Task: estimate the Boltzmann equation in r2SCAN+rVV10, with S's mass set to 79 result for MgZnTeS [R3m] (temperature: 300, mass of: S, mass: 79.0).
Answer: κl,avg (300 K, BTE, r2SCAN, mass of one element modified) 15.89 W/(m·K), lattice thermal conductivity along the most conductive direction at 300 K (BTE, r2SCAN, atomic mass of one element changed) 17.49 W/(m·K), lattice thermal conductivity along the least conductive direction at 300 K (BTE, r2SCAN, one element's atomic mass modified) 12.68 W/(m·K), κL,max/κL,min at 300 K (r²SCAN, BTE, mass of one element modified) 1.38, orientationally averaged lattice thermal conductivity κl at 300 K with monoisotopic elements and mass substitution on one species (Peierls–Boltzmann equation, r2SCAN) 16.56 W/(m·K) and average frequency-normalised phonon broadening at 300 K from Boltzmann transport in r2SCAN with a modified mass for one element 0.87 %

Q: What does Boltzmann equation in r2SCAN, with Zn's mass set to 24.3 give for MgZnS2 [P-4m2] (temperature: 300, mass of: Zn, mass: 24.3)?
A: The κl,avg (300 K, BTE, r2SCAN, mass of one element modified) is 34.31 W/(m·K), the lattice thermal conductivity along the most conductive direction at 300 K (BTE, r2SCAN, atomic mass of one element changed) is 35.74 W/(m·K), the lattice thermal conductivity along the least conductive direction at 300 K (BTE, r2SCAN, one element's atomic mass modified) is 31.44 W/(m·K), the κL,max/κL,min at 300 K (r²SCAN, BTE, mass of one element modified) is 1.14, the orientationally averaged lattice thermal conductivity κl at 300 K with monoisotopic elements and mass substitution on one species (Peierls–Boltzmann equation, r2SCAN) is 36.20 W/(m·K) and the average frequency-normalised phonon broadening at 300 K from Boltzmann transport in r2SCAN with a modified mass for one element is 0.64 %.

Task: estimate the Boltzmann equation in r2SCAN+rVV10, with Ba's mass set to 87.6 result for Ba3Si2As4 [C2/c] (temperature: 300, grain: 20, mass of: Ba, mass: 87.6).
Answer: κl,avg (300 K, BTE, r2SCAN, mass of one element modified) 1.83 W/(m·K), lattice thermal conductivity along the most conductive direction at 300 K (BTE, r2SCAN, atomic mass of one element changed) 2.24 W/(m·K), lattice thermal conductivity along the least conductive direction at 300 K (BTE, r2SCAN, one element's atomic mass modified) 1.60 W/(m·K), κL,max/κL,min at 300 K (r²SCAN, BTE, mass of one element modified) 1.40, orientationally averaged lattice thermal conductivity κl at 300 K with monoisotopic elements and mass substitution on one species (Peierls–Boltzmann equation, r2SCAN) 1.84 W/(m·K) and average frequency-normalised phonon broadening at 300 K from Boltzmann transport in r2SCAN with a modified mass for one element 1.60 %

Task: estimate the Boltzmann equation in r2SCAN, with Cd's mass set to 200.6 result for Mg2CdZnS4 [I-42m] (temperature: 300, mass of: Cd, mass: 200.6).
Answer: κl,avg (300 K, BTE, r2SCAN, mass of one element modified) 9.19 W/(m·K), lattice thermal conductivity along the most conductive direction at 300 K (BTE, r2SCAN, atomic mass of one element changed) 9.91 W/(m·K), lattice thermal conductivity along the least conductive direction at 300 K (BTE, r2SCAN, one element's atomic mass modified) 7.76 W/(m·K), κL,max/κL,min at 300 K (r²SCAN, BTE, mass of one element modified) 1.28, orientationally averaged lattice thermal conductivity κl at 300 K with monoisotopic elements and mass substitution on one species (Peierls–Boltzmann equation, r2SCAN) 9.46 W/(m·K) and average frequency-normalised phonon broadening at 300 K from Boltzmann transport in r2SCAN with a modified mass for one element 1.20 %

Q: What does Boltzmann equation in r2SCAN, with Ga's mass set to 45 give for Sc3GaO6 [R-3] (temperature: 300, mass of: Ga, mass: 45.0)?
A: The κl,avg (300 K, BTE, r2SCAN, mass of one element modified) is 14.12 W/(m·K), the lattice thermal conductivity along the most conductive direction at 300 K (BTE, r2SCAN, atomic mass of one element changed) is 14.56 W/(m·K), the lattice thermal conductivity along the least conductive direction at 300 K (BTE, r2SCAN, one element's atomic mass modified) is 13.25 W/(m·K), the κL,max/κL,min at 300 K (r²SCAN, BTE, mass of one element modified) is 1.10, the orientationally averaged lattice thermal conductivity κl at 300 K with monoisotopic elements and mass substitution on one species (Peierls–Boltzmann equation, r2SCAN) is 14.14 W/(m·K) and the average frequency-normalised phonon broadening at 300 K from Boltzmann transport in r2SCAN with a modified mass for one element is 1.43 %.

Task: estimate the Boltzmann equation in r2SCAN, with S's mass set to 79.3 result for ZnGaAsS [R3m] (temperature: 300, mass of: S, mass: 79.3).
Answer: κl,avg (300 K, BTE, r2SCAN, mass of one element modified) 16.54 W/(m·K), lattice thermal conductivity along the most conductive direction at 300 K (BTE, r2SCAN, atomic mass of one element changed) 16.76 W/(m·K), lattice thermal conductivity along the least conductive direction at 300 K (BTE, r2SCAN, one element's atomic mass modified) 16.09 W/(m·K), κL,max/κL,min at 300 K (r²SCAN, BTE, mass of one element modified) 1.04, orientationally averaged lattice thermal conductivity κl at 300 K with monoisotopic elements and mass substitution on one species (Peierls–Boltzmann equation, r2SCAN) 16.93 W/(m·K) and average frequency-normalised phonon broadening at 300 K from Boltzmann transport in r2SCAN with a modified mass for one element 0.92 %

Task: estimate the Boltzmann equation in r2SCAN, with S's mass set to 79 result for Mg6Se5S [C2/m] (temperature: 300, mass of: S, mass: 79.0).
Answer: κl,avg (300 K, BTE, r2SCAN, mass of one element modified) 6.46 W/(m·K), lattice thermal conductivity along the most conductive direction at 300 K (BTE, r2SCAN, atomic mass of one element changed) 7.13 W/(m·K), lattice thermal conductivity along the least conductive direction at 300 K (BTE, r2SCAN, one element's atomic mass modified) 5.96 W/(m·K), κL,max/κL,min at 300 K (r²SCAN, BTE, mass of one element modified) 1.20, orientationally averaged lattice thermal conductivity κl at 300 K with monoisotopic elements and mass substitution on one species (Peierls–Boltzmann equation, r2SCAN) 6.59 W/(m·K) and average frequency-normalised phonon broadening at 300 K from Boltzmann transport in r2SCAN with a modified mass for one element 3.50 %

Task: estimate the Boltzmann equation in r2SCAN, with Lu's mass set to 45 result for strontium lutetium oxide [Cmcm] (temperature: 300, grain: 20, mass of: Lu, mass: 45.0).
Answer: κl,avg (300 K, BTE, r2SCAN, mass of one element modified) 9.84 W/(m·K), lattice thermal conductivity along the most conductive direction at 300 K (BTE, r2SCAN, atomic mass of one element changed) 14.05 W/(m·K), lattice thermal conductivity along the least conductive direction at 300 K (BTE, r2SCAN, one element's atomic mass modified) 7.60 W/(m·K), κL,max/κL,min at 300 K (r²SCAN, BTE, mass of one element modified) 1.85, orientationally averaged lattice thermal conductivity κl at 300 K with monoisotopic elements and mass substitution on one species (Peierls–Boltzmann equation, r2SCAN) 9.87 W/(m·K) and average frequency-normalised phonon broadening at 300 K from Boltzmann transport in r2SCAN with a modified mass for one element 1.52 %

Task: estimate the Boltzmann equation in r2SCAN+rVV10, with Se's mass set to 29.3 result for 1T-hafnium diselenide [P-3m1] (temperature: 300, mass of: Se, mass: 29.3).
Answer: κl,avg (300 K, BTE, r2SCAN, mass of one element modified) 11.81 W/(m·K), lattice thermal conductivity along the most conductive direction at 300 K (BTE, r2SCAN, atomic mass of one element changed) 16.37 W/(m·K), lattice thermal conductivity along the least conductive direction at 300 K (BTE, r2SCAN, one element's atomic mass modified) 2.67 W/(m·K), κL,max/κL,min at 300 K (r²SCAN, BTE, mass of one element modified) 6.12, orientationally averaged lattice thermal conductivity κl at 300 K with monoisotopic elements and mass substitution on one species (Peierls–Boltzmann equation, r2SCAN) 11.91 W/(m·K) and average frequency-normalised phonon broadening at 300 K from Boltzmann transport in r2SCAN with a modified mass for one element 4.14 %

Task: estimate the Boltzmann equation in r2SCAN, with Si's mass set to 72.6 result for calcium magnesium orthosilicate olivine (temperature: 300, mass of: Si, mass: 72.6).
Answer: κl,avg (300 K, BTE, r2SCAN, mass of one element modified) 6.26 W/(m·K), lattice thermal conductivity along the most conductive direction at 300 K (BTE, r2SCAN, atomic mass of one element changed) 7.05 W/(m·K), lattice thermal conductivity along the least conductive direction at 300 K (BTE, r2SCAN, one element's atomic mass modified) 4.82 W/(m·K), κL,max/κL,min at 300 K (r²SCAN, BTE, mass of one element modified) 1.46, orientationally averaged lattice thermal conductivity κl at 300 K with monoisotopic elements and mass substitution on one species (Peierls–Boltzmann equation, r2SCAN) 6.32 W/(m·K) and average frequency-normalised phonon broadening at 300 K from Boltzmann transport in r2SCAN with a modified mass for one element 1.75 %

Q: What does Boltzmann equation in r2SCAN, with Ca's mass set to 24.3 give for CaMgZnAs2 [P3m1] (temperature: 300, mass of: Ca, mass: 24.3)?
A: The κl,avg (300 K, BTE, r2SCAN, mass of one element modified) is 4.29 W/(m·K), the lattice thermal conductivity along the most conductive direction at 300 K (BTE, r2SCAN, atomic mass of one element changed) is 4.77 W/(m·K), the lattice thermal conductivity along the least conductive direction at 300 K (BTE, r2SCAN, one element's atomic mass modified) is 3.32 W/(m·K), the κL,max/κL,min at 300 K (r²SCAN, BTE, mass of one element modified) is 1.44, the orientationally averaged lattice thermal conductivity κl at 300 K with monoisotopic elements and mass substitution on one species (Peierls–Boltzmann equation, r2SCAN) is 4.36 W/(m·K) and the average frequency-normalised phonon broadening at 300 K from Boltzmann transport in r2SCAN with a modified mass for one element is 1.50 %.

Task: estimate the Boltzmann equation in r2SCAN+rVV10, with Li's mass set to 63.5 result for chalcopyrite lithium indium telluride (temperature: 300, mass of: Li, mass: 63.5).
Answer: κl,avg (300 K, BTE, r2SCAN, mass of one element modified) 3.06 W/(m·K), lattice thermal conductivity along the most conductive direction at 300 K (BTE, r2SCAN, atomic mass of one element changed) 3.64 W/(m·K), lattice thermal conductivity along the least conductive direction at 300 K (BTE, r2SCAN, one element's atomic mass modified) 2.78 W/(m·K), κL,max/κL,min at 300 K (r²SCAN, BTE, mass of one element modified) 1.31, orientationally averaged lattice thermal conductivity κl at 300 K with monoisotopic elements and mass substitution on one species (Peierls–Boltzmann equation, r2SCAN) 3.11 W/(m·K) and average frequency-normalised phonon broadening at 300 K from Boltzmann transport in r2SCAN with a modified mass for one element 1.34 %

Q: What does Boltzmann equation in r2SCAN+rVV10, with Zn's mass set to 46.7 give for Mg4ZnS5 [R3m] (temperature: 300, mass of: Zn, mass: 46.7)?
A: The κl,avg (300 K, BTE, r2SCAN, mass of one element modified) is 20.30 W/(m·K), the lattice thermal conductivity along the most conductive direction at 300 K (BTE, r2SCAN, atomic mass of one element changed) is 22.74 W/(m·K), the lattice thermal conductivity along the least conductive direction at 300 K (BTE, r2SCAN, one element's atomic mass modified) is 15.44 W/(m·K), the κL,max/κL,min at 300 K (r²SCAN, BTE, mass of one element modified) is 1.47, the orientationally averaged lattice thermal conductivity κl at 300 K with monoisotopic elements and mass substitution on one species (Peierls–Boltzmann equation, r2SCAN) is 21.17 W/(m·K) and the average frequency-normalised phonon broadening at 300 K from Boltzmann transport in r2SCAN with a modified mass for one element is 0.85 %.

Q: What does Boltzmann equation in r2SCAN, with Cu's mass set to 107.9 give for Cu2MgSnS4 [P-42m] (temperature: 300, mass of: Cu, mass: 107.9)?
A: The κl,avg (300 K, BTE, r2SCAN, mass of one element modified) is 4.25 W/(m·K), the lattice thermal conductivity along the most conductive direction at 300 K (BTE, r2SCAN, atomic mass of one element changed) is 4.50 W/(m·K), the lattice thermal conductivity along the least conductive direction at 300 K (BTE, r2SCAN, one element's atomic mass modified) is 3.74 W/(m·K), the κL,max/κL,min at 300 K (r²SCAN, BTE, mass of one element modified) is 1.20, the orientationally averaged lattice thermal conductivity κl at 300 K with monoisotopic elements and mass substitution on one species (Peierls–Boltzmann equation, r2SCAN) is 4.30 W/(m·K) and the average frequency-normalised phonon broadening at 300 K from Boltzmann transport in r2SCAN with a modified mass for one element is 2.66 %.

Task: estimate the Boltzmann equation in r2SCAN, with Y's mass set to 20 result for orthorhombic yttrium chromite (temperature: 300, grain: 20, mass of: Y, mass: 20.0) (remark: without scattering by spins).
Answer: κl,avg (300 K, BTE, r2SCAN, mass of one element modified) 13.84 W/(m·K), lattice thermal conductivity along the most conductive direction at 300 K (BTE, r2SCAN, atomic mass of one element changed) 14.34 W/(m·K), lattice thermal conductivity along the least conductive direction at 300 K (BTE, r2SCAN, one element's atomic mass modified) 13.36 W/(m·K), κL,max/κL,min at 300 K (r²SCAN, BTE, mass of one element modified) 1.07, orientationally averaged lattice thermal conductivity κl at 300 K with monoisotopic elements and mass substitution on one species (Peierls–Boltzmann equation, r2SCAN) 13.92 W/(m·K) and BTE-calculated LTC along the a axis at 300 K using r2SCAN with one element assigned a different mass 14.34 W/(m·K)

Task: estimate the Boltzmann equation in r2SCAN, with B's mass set to 88.9 result for cristobalite-type boron arsenate [I-4] (temperature: 300, mass of: B, mass: 88.9).
Answer: κl,avg (300 K, BTE, r2SCAN, mass of one element modified) 34.26 W/(m·K), lattice thermal conductivity along the most conductive direction at 300 K (BTE, r2SCAN, atomic mass of one element changed) 36.04 W/(m·K), lattice thermal conductivity along the least conductive direction at 300 K (BTE, r2SCAN, one element's atomic mass modified) 30.71 W/(m·K), κL,max/κL,min at 300 K (r²SCAN, BTE, mass of one element modified) 1.17, orientationally averaged lattice thermal conductivity κl at 300 K with monoisotopic elements and mass substitution on one species (Peierls–Boltzmann equation, r2SCAN) 36.51 W/(m·K) and average frequency-normalised phonon broadening at 300 K from Boltzmann transport in r2SCAN with a modified mass for one element 0.91 %

Task: estimate the Boltzmann equation in r2SCAN, with O's mass set to 108 result for silver(III) oxide [Fdd2] (temperature: 300, mass of: O, mass: 108.0).
Answer: κl,avg (300 K, BTE, r2SCAN, mass of one element modified) 8.10 W/(m·K), lattice thermal conductivity along the most conductive direction at 300 K (BTE, r2SCAN, atomic mass of one element changed) 9.85 W/(m·K), lattice thermal conductivity along the least conductive direction at 300 K (BTE, r2SCAN, one element's atomic mass modified) 5.14 W/(m·K), κL,max/κL,min at 300 K (r²SCAN, BTE, mass of one element modified) 1.92, orientationally averaged lattice thermal conductivity κl at 300 K with monoisotopic elements and mass substitution on one species (Peierls–Boltzmann equation, r2SCAN) 8.13 W/(m·K) and average frequency-normalised phonon broadening at 300 K from Boltzmann transport in r2SCAN with a modified mass for one element 0.70 %

Task: estimate the Boltzmann equation in r2SCAN, with Mg's mass set to 72.6 result for MgGeAs2 [I-42d] (temperature: 300, mass of: Mg, mass: 72.6).
Answer: κl,avg (300 K, BTE, r2SCAN, mass of one element modified) 11.96 W/(m·K), lattice thermal conductivity along the most conductive direction at 300 K (BTE, r2SCAN, atomic mass of one element changed) 12.15 W/(m·K), lattice thermal conductivity along the least conductive direction at 300 K (BTE, r2SCAN, one element's atomic mass modified) 11.87 W/(m·K), κL,max/κL,min at 300 K (r²SCAN, BTE, mass of one element modified) 1.02, orientationally averaged lattice thermal conductivity κl at 300 K with monoisotopic elements and mass substitution on one species (Peierls–Boltzmann equation, r2SCAN) 12.29 W/(m·K) and average frequency-normalised phonon broadening at 300 K from Boltzmann transport in r2SCAN with a modified mass for one element 0.78 %

Task: estimate the Boltzmann equation in r2SCAN, with Mg's mass set to 65.4 result for SrMg2Sb2 [P-3m1] (temperature: 300, mass of: Mg, mass: 65.4).
Answer: κl,avg (300 K, BTE, r2SCAN, mass of one element modified) 4.27 W/(m·K), lattice thermal conductivity along the most conductive direction at 300 K (BTE, r2SCAN, atomic mass of one element changed) 4.51 W/(m·K), lattice thermal conductivity along the least conductive direction at 300 K (BTE, r2SCAN, one element's atomic mass modified) 3.78 W/(m·K), κL,max/κL,min at 300 K (r²SCAN, BTE, mass of one element modified) 1.19, orientationally averaged lattice thermal conductivity κl at 300 K with monoisotopic elements and mass substitution on one species (Peierls–Boltzmann equation, r2SCAN) 4.34 W/(m·K) and average frequency-normalised phonon broadening at 300 K from Boltzmann transport in r2SCAN with a modified mass for one element 0.95 %

Task: estimate the Boltzmann equation in r2SCAN, with Ca's mass set to 87.6 result for Ca3(BO3)P [P63/mmc] (temperature: 300, mass of: Ca, mass: 87.6).
Answer: κl,avg (300 K, BTE, r2SCAN, mass of one element modified) 2.64 W/(m·K), lattice thermal conductivity along the most conductive direction at 300 K (BTE, r2SCAN, atomic mass of one element changed) 3.03 W/(m·K), lattice thermal conductivity along the least conductive direction at 300 K (BTE, r2SCAN, one element's atomic mass modified) 2.45 W/(m·K), κL,max/κL,min at 300 K (r²SCAN, BTE, mass of one element modified) 1.24, orientationally averaged lattice thermal conductivity κl at 300 K with monoisotopic elements and mass substitution on one species (Peierls–Boltzmann equation, r2SCAN) 2.71 W/(m·K) and average frequency-normalised phonon broadening at 300 K from Boltzmann transport in r2SCAN with a modified mass for one element 3.32 %

Q: What does Boltzmann equation in r2SCAN+rVV10, with Cs's mass set to 39.1 give for Cs2RbAg3P2 [R-3m] (temperature: 300, mass of: Cs, mass: 39.1)?
A: The κl,avg (300 K, BTE, r2SCAN, mass of one element modified) is 0.50 W/(m·K), the lattice thermal conductivity along the most conductive direction at 300 K (BTE, r2SCAN, atomic mass of one element changed) is 0.52 W/(m·K), the lattice thermal conductivity along the least conductive direction at 300 K (BTE, r2SCAN, one element's atomic mass modified) is 0.46 W/(m·K), the κL,max/κL,min at 300 K (r²SCAN, BTE, mass of one element modified) is 1.12, the orientationally averaged lattice thermal conductivity κl at 300 K with monoisotopic elements and mass substitution on one species (Peierls–Boltzmann equation, r2SCAN) is 0.50 W/(m·K) and the average frequency-normalised phonon broadening at 300 K from Boltzmann transport in r2SCAN with a modified mass for one element is 6.18 %.

Task: estimate the Boltzmann equation in r2SCAN, with Cd's mass set to 38.1 result for Mg2CdO3 [P-3m1] (temperature: 300, mass of: Cd, mass: 38.1).
Answer: κl,avg (300 K, BTE, r2SCAN, mass of one element modified) 16.46 W/(m·K), lattice thermal conductivity along the most conductive direction at 300 K (BTE, r2SCAN, atomic mass of one element changed) 16.68 W/(m·K), lattice thermal conductivity along the least conductive direction at 300 K (BTE, r2SCAN, one element's atomic mass modified) 16.03 W/(m·K), κL,max/κL,min at 300 K (r²SCAN, BTE, mass of one element modified) 1.04, orientationally averaged lattice thermal conductivity κl at 300 K with monoisotopic elements and mass substitution on one species (Peierls–Boltzmann equation, r2SCAN) 17.12 W/(m·K) and average frequency-normalised phonon broadening at 300 K from Boltzmann transport in r2SCAN with a modified mass for one element 1.42 %

Q: What does Boltzmann equation in r2SCAN, with Au's mass set to 40 give for CaAu2O4 [I41/a] (temperature: 300, mass of: Au, mass: 40.0)?
A: The κl,avg (300 K, BTE, r2SCAN, mass of one element modified) is 12.90 W/(m·K), the lattice thermal conductivity along the most conductive direction at 300 K (BTE, r2SCAN, atomic mass of one element changed) is 13.70 W/(m·K), the lattice thermal conductivity along the least conductive direction at 300 K (BTE, r2SCAN, one element's atomic mass modified) is 12.50 W/(m·K), the κL,max/κL,min at 300 K (r²SCAN, BTE, mass of one element modified) is 1.10, the orientationally averaged lattice thermal conductivity κl at 300 K with monoisotopic elements and mass substitution on one species (Peierls–Boltzmann equation, r2SCAN) is 12.97 W/(m·K) and the average frequency-normalised phonon broadening at 300 K from Boltzmann transport in r2SCAN with a modified mass for one element is 1.10 %.

Task: estimate the Boltzmann equation in r2SCAN, with Mg's mass set to 65.4 result for zinc-blende magnesium sulfide (temperature: 300, grain: 20, mass of: Mg, mass: 65.4).
Answer: κl,avg (300 K, BTE, r2SCAN, mass of one element modified) 30.69 W/(m·K), lattice thermal conductivity along the most conductive direction at 300 K (BTE, r2SCAN, atomic mass of one element changed) 30.69 W/(m·K), lattice thermal conductivity along the least conductive direction at 300 K (BTE, r2SCAN, one element's atomic mass modified) 30.69 W/(m·K), κL,max/κL,min at 300 K (r²SCAN, BTE, mass of one element modified) 1.00, orientationally averaged lattice thermal conductivity κl at 300 K with monoisotopic elements and mass substitution on one species (Peierls–Boltzmann equation, r2SCAN) 33.99 W/(m·K) and average frequency-normalised phonon broadening at 300 K from Boltzmann transport in r2SCAN with a modified mass for one element 1.22 %